Simulation summary

According to DD-PBE0 on HSE06 geometries, a nearest-neighbor Cᵢ–Nᵢ pair in diamond cubic Si (charge 0, spin 1/2, about Cs symmetry, nucleus: Si with 1 N at 1.74 Å, 1 C at 1.84 Å and 3 Si at 2.32 to 2.50 Å, 1.84 Å from the atom with the most spin, mean of 2 alike) (remark: the isotropic part lacks core polarization) has a ²⁹Si a_iso of 26.8 MHz and a ²⁹Si anisotropic hyperfine parameter b (with A∥ = a + 2b) of -0.61 MHz.

At the PBEsol on HSE06 geometries level, F on C's site next to P on Si's site in 4H-SiC (P63mc) (4H polytype, charge +1, spin 1/2, on the hexagonal site of Si and the quasi-cubic site of C, about C1 symmetry, nucleus: Si with 4 C at 1.88 to 1.91 Å, 3.09 Å from the atom with the most spin) (remark: the isotropic part lacks core polarization) shows a ²⁹Si a_iso of -19.6 MHz and a ²⁹Si anisotropic hyperfine parameter b (with A∥ = a + 2b) of -2.31 MHz.

At the r2SCAN on HSE06 geometries level, a nearest-neighbor C_Si–C_Si pair in α-quartz O₂Si (P3₂21) (charge +1, spin 1/2, about C1 symmetry, nucleus: Si with 4 O at 1.60 to 1.66 Å, 1.66 Å from the atom with the most spin) (remark: the isotropic part lacks core polarization) shows a ²⁹Si a_iso of 42.5 MHz and a ²⁹Si anisotropic hyperfine parameter b (with A∥ = a + 2b) of -0.67 MHz.

According to DD-PBE0 on HSE06 geometries, a nearest-neighbor P_Si–P_Si pair in β-N₄Si₃ (P6₃/m) (charge -1, spin 1/2, about C1 symmetry, nucleus: Si with 4 N at 1.73 to 1.76 Å, 2.99 Å from the atom with the most spin) (remark: this charge is never the stable one; the isotropic part lacks core polarization) has a ²⁹Si a_iso of -33.8 MHz and a ²⁹Si anisotropic hyperfine parameter b (with A∥ = a + 2b) of -1.64 MHz.